Computed values

ReAl6 (space group Cmcm) (0.2 at.% excess Al) was studied in PBEsol + transition-state theory with r²SCAN vibrations (remark: the same calculation in r2SCAN missed its lab check on diffusion in compounds; a lower path may exist; may not be converged with the cell's size), where its Arrhenius activation energy at 300 °C of the net-transport (not tracer) diffusivity of Re (along a) equals 4.19 eV, its log10 of the net-transport (not tracer) diffusivity of Re in cm²/s at 100 °C (along a) equals -58.8, its log10 of the net-transport (not tracer) diffusivity of Re in cm²/s at 300 °C (along a) equals -39.0 and its log10 of the net-transport (not tracer) diffusivity of Re in cm²/s at 400 °C (along a) equals -33.5.